LAK on r²SCAN geometries run on amorphous multicomponent oxide with In, Ga and Zn cations in a mole ratio of 1:1:4, In atom (neighbours O at 2.10, 2.11, 2.12, 2.12 and 2.18 Å; nearest metal Zn at 2.98 Å; 4.72 Å from the defect) at an O vacancy (charge +1; the missing O was bonded to 4 Zn; nearest metals Zn at 1.8 Å, Zn at 1.9 Å, Zn at 2.0 Å, Zn at 3.0 Å and Zn at 3.3 Å) (remark: a learned potential made the glass; it may ionize in a larger cell; this form is never the stable one in HSE06) finished: Ns↑ − Ns↓ in the atom's PAW sphere = 0.005 electrons, p spin population ρp inside the atom's PAW sphere = 0.000 electrons, d-orbital spin population in the atom's PAW sphere = 0.001 electrons
HSE06 on r²SCAN geometries run on amorphous multicomponent oxide with In, Ga and Zn cations in a mole ratio of 1:4:1, Ga atom (neighbours O at 1.83, 1.86 and 1.89 Å; H at 1.56 Å; nearest metal Zn at 2.99 Å; 1.56 Å from the defect) at interstitial H (charge -1; as H on metal; nearest metals Ga at 1.6 Å, Ga at 2.5 Å, In at 2.7 Å, Ga at 2.9 Å and Ga at 3.4 Å) (remark: such values missed their lab check; a learned potential made the glass; usually not the lowest form at this charge) finished: ⁷¹Ga quadrupolar coupling constant C_Q = -21.1 MHz, asymmetry parameter η of the electric field gradient tensor = 0.79
PBEsol run on hydroxylated (101) face of α-cristobalite SiO₂ with 4.9 OH nm⁻² present as single silanols, band of the C-C stretch of CH3 bonded to C (mixed with the rock of CH3 bonded to C; 2 modes per cell) at the reacting site after the step O-H* + Mo(NtBu)2(NMe2)2 → O-Mo(NtBu)2(NMe2)* + HNMe2, 1.6 nm² per periodic cell (remark: such values missed their lab check in r2SCAN+rVV10; the product may have lower forms) finished: intensity-weighted centroid of the harmonic frequencies = 803 cm⁻¹
HSE06 on r²SCAN geometries run on Sn-doped 4H-SiC (P6₃mc, 1.3×10²¹ cm⁻³, 2.78% of C sites substituted), r2SCAN cell dimensions of the dopant-free crystal, periodic neutral dopants, h site 4-fold coordinated by Si, local point group 3m, spin-orbit effects excluded (remark: not checked against measurements; another form is close in energy, and other methods may prefer it) finished: number of free carriers per dopant atom in the host bands = 0.00, theoretical minimum filled-to-empty band gap E_gap of the doped material across the Brillouin-zone sampling points = 1.645 eV